Simulation summary

α-aluminum oxide, aluminum-site calcium next to aluminum-site calcium, charge -1, spin 1/2, about C1 symmetry, nucleus: Ca with 6 O at 2.08 to 2.34 Å, part of the defect, 2.12 Å from the atom with the most spin
functional: HSE
remark: the isotropic part lacks core polarization
smallest principal ⁴³Ca hyperfine interaction constant by absolute value: -8.83 MHz
intermediate-magnitude principal value of the ⁴³Ca hyperfine tensor: -8.86 MHz
largest-magnitude principal value of the ⁴³Ca hyperfine tensor: -21.3 MHz